compound; symmetry; case; theory; remark; result; lab value
alpha-Co; P63/mmc; (10-10) surface, 8.5 Å film; RPBE; doubtful: it includes the strain energy of another functional's geometry; γ_surf 2.71 J/m2; Co (β (HCP), P63/mmc): mean surface energy = 2.1 J/m²
fcc Au; -; -; PW91; -; K0 144 GPa; bulk modulus = 173.2 GPa (fcc, 293 K)